Computed values

* magnesium monoxide (No. 225), O_i (q = 0) center, 54-atom cell: PBE0 calculated largest energy gap near the Fermi level 7.091 eV, calculated HOMO-LUMO gap 7.091 eV; vs lab value: undoped MgO (Fm-3m): band gap 7.8 eV (direct)
* Al6 As3 P2 Sb1 (No. 8), Sb_P (q = 0) center, 36-atom cell: hybrid DFT (HSE06) calculated largest energy gap near the Fermi level 1.808 eV, calculated HOMO-LUMO gap 1.808 eV
* ZnO (P42/mnm): DFT-PBEsol calculated largest energy gap near the Fermi level 0.684 eV, calculated HOMO-LUMO gap 0.684 eV; vs lab value: ZnO (P63mc): band gap 3.2 eV (300 K)
* La3 O6 Y1 (No. 156), N_O center (site 3 of 6), 1 in 18: WC calculated largest energy gap near the Fermi level 2.874 eV, calculated HOMO-LUMO gap 0.126 eV
* GeSi2 (P-3m1), neutral F interstitial, 24-atom cell: MS2 calculated largest energy gap near the Fermi level 0.748 eV, calculated HOMO-LUMO gap 0.000 eV
* bismuth oxyselenide (No. 139), V_Bi (q = 0) center, 25-atom cell: HSE03 (remark: doubtful: the moment doesn't fit the electron count, so bands are partly filled on this k-mesh) calculated largest energy gap near the Fermi level 1.478 eV, calculated HOMO-LUMO gap 0.000 eV, M_tot per cell 1.498 μ_B, largest atomic spin magnetic moment 0.212 μ_B
* bridgmanite (magnesium metasilicate): SCAN calculated largest energy gap near the Fermi level 6.643 eV, calculated HOMO-LUMO gap 6.643 eV; vs lab value: MgSiO3 (enstatite, Pbca): band gap 8.8 eV (300 K, normal-incidence specular reflectance)
* Mg1 O6 Zn5 (No. 156), In_Zn center (site 2 of 5), 1 in 15: DFT-PBEsol calculated largest energy gap near the Fermi level 0.548 eV, calculated HOMO-LUMO gap 0.000 eV
* Mg3CdO4 (P4/mmm), under -1% of biaxial strain in the (001) plane: DFT-PBEsol calculated largest energy gap near the Fermi level 1.010 eV, calculated HOMO-LUMO gap 1.010 eV
* tantalum(V) oxide (No. 65): rVV10 calculated largest energy gap near the Fermi level 2.288 eV, calculated HOMO-LUMO gap 2.288 eV; vs lab value: Ta2O5 (phase not stated): band gap 3.9 eV
* Ge1 Si1 (No. 156), H_i (q = 0) center, 32-atom cell: GFN1-xTB (tight binding) (remark: doubtful) calculated largest energy gap near the Fermi level 0.245 eV, calculated HOMO-LUMO gap 0.000 eV; vs lab value: Si0.5Ge0.5 (alloy, amorphous): optical gap 1.45 eV (film, hydrogenated a-Si,Ge:H, about 50 at.% Ge, glow discharge, Tauc plot)
* Ba1 O6 Pb1 Zr2 (No. 38): DFT-PBE calculated largest energy gap near the Fermi level 3.525 eV, calculated HOMO-LUMO gap 3.525 eV